DFT results

Au5Pd5Sc2 [C2/m], Cu incorporated on the Au sublattice (Cu_Au) (next to 4 Au, 6 Pd and 2 Sc), site fraction 1/15 by rev-vdW-DF2 => density of states within about 0.4 eV of the Fermi level 0.331 states/eV per atom
B2 AlIr, vanadium incorporated on the Ir sublattice, site fraction 1/16 by DFT-r2SCAN => density of states within about 0.4 eV of the Fermi level 0.199 states/eV per atom, spin polarisation near the Fermi level -4.59 %, net spin moment of the cell 3.012 μB, largest spin moment on one atom 2.315 μB
Ag12Ba [C2/m], neutral Ag self-interstitial (Ag_i), supercell of 26 atoms by rev-vdW-DF2 => density of states within about 0.4 eV of the Fermi level 0.285 states/eV per atom
Y4SiGeTe2 [P2/m], Bi substituting for Te (site 1 of 2), 1 in 8 by TASK => density of states within about 0.4 eV of the Fermi level 0.221 states/eV per atom
Al2Fe [Fd-3m] by AM05+SOC => density of states within about 0.4 eV of the Fermi level 0.667 states/eV per atom
Ta2Zr3HfN6 [Cm], Cl incorporated on the N sublattice (Cl_N) (next to 2 Hf, 2 Ta and 2 Zr), site fraction 1/18 by HSEsol => density of states within about 0.4 eV of the Fermi level 0.283 states/eV per atom
IrY4Te3 [Cmmm], Sc incorporated on the Y sublattice (Sc_Y) (next to 2 Ir and 4 Te), site fraction 1/16 by DFT-PBEsol => density of states within about 0.4 eV of the Fermi level 0.619 states/eV per atom
Ni2Pd9Mn [P4/mmm] by DFT-r2SCAN => density of states within about 0.4 eV of the Fermi level 1.018 states/eV per atom, spin polarisation near the Fermi level -50.06 %, largest spin moment on one atom 4.232 μB
Rh5CoW6 [P1] by r2SCAN+rVV10 => density of states within about 0.4 eV of the Fermi level 0.745 states/eV per atom
RhLa2Ge [Amm2], neutral Rh-site vacancy (V_Rh), supercell of 24 atoms by DFT-HSE06 => density of states within about 0.4 eV of the Fermi level 0.566 states/eV per atom
ordered Ba0.75Sr0.25Mg [P4/mmm] by DFT-r2SCAN => density of states within about 0.4 eV of the Fermi level 0.929 states/eV per atom
ordered PuSb0.25P0.75 [Pm-3m] by DFT-HSE06 => density of states within about 0.4 eV of the Fermi level 0.841 states/eV per atom, spin polarisation near the Fermi level 94.26 %, largest spin moment on one atom 4.843 μB
Cu2VNbGe4 [P4mm], Ta incorporated on the vanadium sublattice (Ta_V), site fraction 1/4 by r2SCAN+rVV10+SOC => density of states within about 0.4 eV of the Fermi level 0.264 states/eV per atom
Al3Ta5 [Cmmm] by optB86b-vdW => density of states within about 0.4 eV of the Fermi level 0.619 states/eV per atom
GaZnMg14 [P-6m2], neutral Zn self-interstitial (Zn_i), supercell of 48 atoms by DFT-r2SCAN => density of states within about 0.4 eV of the Fermi level 0.358 states/eV per atom
Zn6Ag5La3 [C2/m], neutral interstitial C (C_i), supercell of 28 atoms by SG4 => density of states within about 0.4 eV of the Fermi level 0.523 states/eV per atom